1. zinc-blende GaN (F-43m): hybrid DFT (HSE06) computed least direct gap 2.97 eV, computed band gap with spin-orbit coupling 2.96 eV [experimental value: band gap = 3.3 eV (cubic), band gap = 3.23 eV (cubic, 300 K)]
2. Ca2(CN2)F2 (P-3m1): hybrid DFT (HSE06) computed least direct gap 5.35 eV, density 2.63 g/cm³, energy above competing phases 10 meV/atom